* intermetallic TaMnNi<sub>5</sub>Rh (space group Pmmm, no. 47), -1.6% uniaxial strain along [010]: PBEsol+DMFT calculated E<sub>gap</sub> 0.0 eV
* intermetallic Nb<sub>4</sub>W<sub>2</sub>RuCu (space group R-3m, no. 166): HSE06 hybrid DFT calculated E<sub>gap</sub> 0.0 eV
* Ta<sub>3</sub>C<sub>4</sub> (tantalum carbide) (space group Immm, no. 71): r2SCAN+rVV10 calculated E<sub>gap</sub> 0.0 eV
* GaAl3As4 (space group R3m), -3% biaxial strain in the (0001) plane: mBJ calculated E<sub>gap</sub> 1.8 eV [expt.: unstrained Ga0.25Al0.75As (alloy, F-43m): band gap = 2.0 eV (300 K, indirect, Schottky barrier photoresponse)]
* Cs3Tl2GaO6 (space group C2/m), +1.5% biaxial strain in the (010) plane, other dimensions held: HSE06 hybrid DFT calculated E<sub>gap</sub> 2.3 eV
* intermetallic Ba<sub>2</sub>Ca<sub>2</sub>LiZn (space group Amm2, no. 38): DFT-LDA (remark: doubtful: it relaxed to a cell whose proportions differ from the given one's by over 8%) calculated E<sub>gap</sub> 0.0 eV
* intermetallic TiRu<sub>4</sub>NiAl<sub>2</sub> (space group R-3m, no. 166): OFR2 calculated E<sub>gap</sub> 0.0 eV
* CCl4 (space group C2/c): HSE06+D3 calculated E<sub>gap</sub> 6.3 eV
* Ga<sub>2</sub>In<sub>2</sub>BAs<sub>5</sub> (space group Imm2, no. 44), Imm2 order with 20% unlike pairs: HSE06 hybrid DFT calculated E<sub>gap</sub> 0.6 eV
* TiNbRu2Co2 (space group Imm2), +2.25% biaxial strain in the (010) plane, other dimensions held: HSE12s calculated E<sub>gap</sub> 0.0 eV
* intermetallic WAu<sub>2</sub>Ni<sub>2</sub> (space group C2/m, no. 12): OFR2 calculated E<sub>gap</sub> 0.0 eV
* BClBrI (space group P2<sub>1</sub>/m, no. 11), +0.5% biaxial strain in the (010) plane: GW (G0W0 from HSE06) calculated E<sub>gap</sub> 6.6 eV
* intermetallic CoNi<sub>2</sub>CuSn<sub>4</sub> (space group P3m1, no. 156): AM05 calculated E<sub>gap</sub> 0.0 eV
* La2CuSn6 (space group Amm2), +3% biaxial strain in the (001) plane: DFT (PBEsol) calculated E<sub>gap</sub> 0.0 eV
* CdNa<sub>2</sub>SiSeS<sub>3</sub> (space group Cm, no. 8): r2SCAN meta-GGA calculated E<sub>gap</sub> 2.8 eV
* Ta<sub>2</sub>WGe<sub>2</sub> (tantalum tungsten germanide) (space group P4/mbm, no. 127): DFT-LDA calculated E<sub>gap</sub> 0.0 eV